Computed values

PBEsol + Kubo-Greenwood gives randomly distributed I_Cu substitutional defects in Cu (Fm-3m) (5.8 per 100 lattice sites, atoms at rest, averaged over directions) (remark: the lattice partly rebuilt itself on relaxing; a cell changed shape, which a film might not allow; not fully relaxed) a ρ_0 of 48.4 uOhm cm and a specific residual resistivity of the defects ρ_0/c of 8.4 μΩ cm per % of sites.